Computed values

Ca2HgPb2SnAs2Se2 [R-3m] by r2SCAN+rVV10 -> calculated energy gap 0.15 eV
trigonal Ac₂AsKTe₂ [P3̄m1, #164] by HSE06 -> calculated energy gap 1.49 eV
monoclinic Pa₂O₃(OH)₄·5H₂O [C2, #5] by r2SCAN+rVV10 -> calculated energy gap 3.67 eV
tetragonal O₁₆Ru₄Sr₃ [P4̄, #81] by r²SCAN -> calculated energy gap 0.00 eV
KGdO2 [R-3m] by HSE06 -> calculated energy gap 5.29 eV
tetragonal F₃NY₂ [I4̄2d, #122] by HSE06 -> calculated energy gap 4.63 eV
TaNiPt [I4mm] by r²SCAN -> calculated energy gap 0.00 eV
WTeSe [P63mc] by DD-r2SCANH with spin-orbit coupling -> calculated energy gap 1.15 eV